DFT results

crystal & case & theory & result \\
\hline
transition state of the gas-phase protolysis Ir(CH2CHCHCH2)Cp + HI → Ir(CH2CHCHCH2)I + CpH & S = 0 pathway & ωB97X-D3(BJ) & incipient H–C bond distance 1.16 Å; H–C Mayer bond order (forming bond) 0.74 \\
reactant complex (RC) of the protolysis AlH(CH3)2(g) + CH3CH2OH(g) → AlH(CH3CH2O)(CH3)(g) + CH4(g) & calculated as a singlet & ωB97X-D3(BJ) & H-C internuclear distance for the bond formed in going from reactants to products 2.72 Å; Mayer bond index of the H-C bond that the reaction creates 0.00 \\